Crystal  Space group  System  Functional  Result
Re₂SeS₃  P1̄  -  r2SCAN+rVV10  ratio of bulk modulus to shear modulus 1.54; speed of sound (longitudinal) 3.66 km/s; v_t 2.16 km/s; average elastic wave velocity v_m 2.39 km/s; Debye characteristic temperature 266 K; lower limit of lattice thermal conductivity 0.62 W/m·K
CuH₂P₂O₇  C2/c  -  HSE06  theoretical E_gap 4.5 eV
Ba₄Mg₃Au  P4/mmm  -  r²SCAN  formation energy per atom -0.2 eV atom⁻¹
Mn4FeGe  Cmmm  -  r²SCAN  K_0 105 GPa
Sc2CuAl8  P4/mmm  -  r²SCAN  plasma energy 4.75 eV; √⟨v_F²⟩ 6.28 ×10⁵ m/s; interconnect figure of merit ρλ 16.1 ×10⁻¹⁶ Ω m²; ω_p,min 3.47 eV; highest plasma frequency ω_p in any direction 5.28 eV; product of resistivity and electron mean free path along the most favourable axis 13.9 ×10⁻¹⁶ Ω m²
Mg₂Ag₈Al  Immm  -  r²SCAN  mean Mg Bader volume 6.2 Å^3; mean Ag Bader volume 21.6 Å^3; mean Al Bader volume 9.8 Å^3
Mg₂AgZn  P4/mmm  -  r²SCAN  silver 4d density of states at the Fermi energy per eV per silver atom 0.023; zinc 3d density of states at the Fermi energy per eV per zinc atom 0.003
C₁₅H₁₅BrO₃  P2₁  -  r2SCAN+rVV10 shifted to the HSE06 gap  static refractive index n(0) 1.71; ion-clamped dielectric constant 2.94; refractive index n (λ = 589 nm) 1.75; birefringence in the long-wavelength limit 0.215; birefringence at a wavelength of 589 nm 0.250; Abbe number V_d 26
La₂CuAl  Imm2  -  r²SCAN  3p orbital population per Al atom (occupied states) 2.1; E_F-referenced center of mass of the occupied Al 3p partial DOS -1.89 eV
GaCr₃S₅  P1  -  HSE06  theoretical E_g^dir 1.85 eV
tetragonal LiMnO₂  -  -  r2SCAN+U  conduction-band effective mass 2.70 m₀
Mg2Pt3Al9  Cmcm  -  r²SCAN  reflectance (λ = 450 nm) 60 %; reflectance (λ = 550 nm) 59 %; reflectance (λ = 633 nm) 60 %; reflectance (λ = 650 nm) 60 %
SrAl₄Se₇  Pmn2₁  -  r2SCAN+rVV10  44 component of the elastic stiffness tensor in Voigt notation 11.7 GPa; 55 component of the elastic stiffness tensor in Voigt notation 6.7 GPa; 66 component of the elastic stiffness tensor in Voigt notation 5.8 GPa
Y₂MgAg₃  P3̄m1  -  r²SCAN  electric field gradient V_zz at Mg 0.01 ×10²¹ V/m²
La₄Cu₂Sn₅  C2/m  Sn-119 Mossbauer data  r²SCAN  mean isomer shift δ with respect to CaSnO₃ or SnO₂ 1.96 mm/s
CaRh₆As₄  P6̄m2  -  r²SCAN  plasma energy 3.03 eV; √⟨v_F²⟩ 3.40 ×10⁵ m/s; interconnect figure of merit ρλ 19.1 ×10⁻¹⁶ Ω m²; ω_p,min 2.98 eV; highest plasma frequency ω_p in any direction 3.05 eV; product of resistivity and electron mean free path along the most favourable axis 19.1 ×10⁻¹⁶ Ω m²
C₁₃H₁₉NO₄S  P2₁  -  r2SCAN+rVV10 shifted to the HSE06 gap  refractive index at 589 nm for light polarized along b 1.64; refractive index at 589 nm at 18° to the c axis 1.64; index of refraction at 589 nm along a principal axis tilted 26° from a 1.67
HfZrCSb  P6₃mc  -  r²SCAN  electric field gradient V_zz at Hf 6.72 ×10²¹ V/m²; asymmetry parameter η of the Hf EFG tensor 0.00; abs(C_Q) for Hf 548 MHz; highest ν_NQR(Hf) 117 MHz; electric field gradient V_zz at Zr 2.49 ×10²¹ V/m²; asymmetry parameter η of the Zr EFG tensor 0.00
Li₆TeS₂  I4/mmm  -  r²SCAN  5s orbital population per Te atom (occupied states) 1.7; centroid of the occupied Te 5s PDOS (E_VBM = 0) -9.99 eV; 5p orbital population per Te atom (occupied states) 5.4; centroid of the occupied Te 5p PDOS (E_VBM = 0) -1.47 eV; 3p orbital population per S atom (occupied states) 5.4; centroid of the occupied S 3p PDOS (E_VBM = 0) -2.26 eV
Ba2(OH)2BrCl  P3m1  -  r²SCAN  splitting of the top two valence bands 0.00 eV
Ca3PdAl3Ge2  P-62m  -  r²SCAN  mean Ca Bader volume 13.5 Å^3; mean Pd Bader volume 31.9 Å^3; mean Al Bader volume 14.8 Å^3; mean Ge Bader volume 33.4 Å^3
MoCo2Pt  I-4m2  -  r²SCAN  K_0 234 GPa
RbSeF5  Pnma  -  r2SCAN shifted to the HSE06 gap  refractive index for 589 nm light polarised parallel to the a-axis 1.47; refractive index at 589 nm for light polarized along b 1.58; n_c(589 nm) 1.57
γ-Li₃VO₄  -  -  r²SCAN  electron mass parallel to the c-axis 9.3 m₀; effective mass of electrons along the crystallographic b axis 30 m₀